Simulation summary

With r²SCAN, we obtain for an O atom (bonded to 1 In and 3 Zn; 3.04 Å from the defect) at an O vacancy (charge 0; the missing O was bonded to 4 Zn; nearest metals Zn at 1.7 Å, Zn at 1.8 Å, Zn at 2.0 Å, Zn at 2.1 Å and Zn at 2.8 Å) in amorphous multicomponent oxide with In, Ga and Zn cations in a mole ratio of 1:1:4 (remark: not checked against measurements; a learned potential made the glass; with the core hole its sign may differ) an initial-state O 1s binding-energy shift (relative to its element's mean in the defect-free film) of -0.07 eV and an initial-state O 1s binding-energy shift (relative to the same atom without the defect) of 0.12 eV. With ωB97M-V/SMD//B3LYP-D4 with no outer waters, we obtain for aqueous [Cu(C4H5NO4)(H2O)3] (octahedral, doublet, ligand bound by 1 amine N and 2 carboxyl O; ligand, in any protonation state: iminodiacetate) a HOMO energy of -9.585 eV, a LUMO energy (may be a diffuse state) of -0.144 eV, a continuum solvation energy of -201.9 kJ/mol and a dipole moment of 8.25 D. With DD-r2SCAN, we obtain for a C self-interstitial in 4H-carborundum (total magnetic moment 2 μB for q = 0 and 1 μB for q = -1, metastable configuration at q = 0) (remark: from an extrapolated curve; such barriers missed their lab check, and real ones can be far lower) a classical capture barrier from the configuration-coordinate curves (hole capture at charge -1) of 2.17 eV. Calculations on the reaction Hacac → C5H7O2* + H* (by C-H scission, with the H going to the surface's N; Hacac = acetylacetone (enol)) on clean TiN(100) surface (cell footprint 1.16 nm²) with r2SCAN+rVV10 (remark: this method missed its lab check on barriers) yield an activation barrier (from the adsorbed state) of 1.50 eV and a transition-state energy (relative to the separated reactants) of -0.69 eV. Calculations on the reaction BN(C(CH3)(NCH3))(CH3)* → Me-amd* + B* on Ru(0001) (Me-amd: N,N'-dimethylacetamidinate) with r2SCAN+rVV10//rev-vdW-DF2 (remark: the same calculation in rev-vdW-DF2 missed its lab check) yield an activation barrier from the adsorbed reactant of 1.09 eV. With HSE06 on r2SCAN+rVV10 geometries, we obtain for a self-standing CeO₂(100) film of 3 cationic layers derived from the bulk Fm-3m fluorite structure (nothing adsorbed on either face) (remark: not checked against measurements) a surface energy (mean of both faces) of 1.43 J/m2, an energy relative to the bulk cubic (fluorite, Fm-3m) phase of 873.2 meV per cation and a magnitude of the difference between its faces' vacuum levels of 0.00 eV. Calculations on the band of the bend of CH bonded to two C (the 3rd highest in wavenumber of 6 such; 2 modes per cell) at the reacting site after the step O-H* + SiPh(OMe)3 → O-SiPh(OMe)2* + MeOH on amorphous SiO₂ with a surface OH density of 4.1 nm⁻² (cell covering 1.5 square nanometres) with r2SCAN+rVV10 (remark: one small patch, and a learned potential made the glass; the product may have lower forms) yield a share of the named motion in the band of 79 %. Calculations on gaseous PH3 (name: phosphine) with ωB97X-D3(BJ) yield a zero-point energy of 0.663 eV. Calculations on As1 La1 N1 Ni2 in Cmcm (relaxed using the r2SCAN functional, a the shortest axis and b the longest) with r2SCAN + Boltzmann transport with a constant mean free path (remark: this method missed its lab check; the bands' parts of the mean Hall coefficient nearly cancel, so unequal scattering could change even its sign) yield an apparent carrier density from the size of the mean Hall coefficient at 295 K of 20.8 ×10²² cm⁻³ and a Hall mobility at 295 K per nm of mean free path of 0.204 cm²/(V s). With LDA, we obtain for Co solute at the Cu Σ5(210)[001] STGB (fcc) (taking the place of copper atoms, 7.0 solute atoms per square nanometre) (remark: the solute's site lies off the boundary plane) a magnetic moment of the Co solute of 1.34 μB. With r²SCAN, we obtain for an O atom (bonded to 2 In, 1 Ga and 1 Zn at 1.89 to 2.27 Å) in amorphous InGaZnO4 (defect-free, quenched sample 7) (remark: such values missed their lab check; a learned potential made the glass) a quadrupole coupling C_Q of ¹⁷O of -1.64 MHz and a field-gradient asymmetry η of 0.49. Calculations on the splitting of adsorbed Ta(NH₂)I₄ into adsorbed Ta(NH)I₄ and one hydrogen adatom on the nitrogen-terminated (101̄1) plane of epsilon-phase TaN with rev-vdW-DF2 (remark: this method puts whole depositions too far uphill) yield a reaction energy (each species adsorbed separately) of -1.00 eV.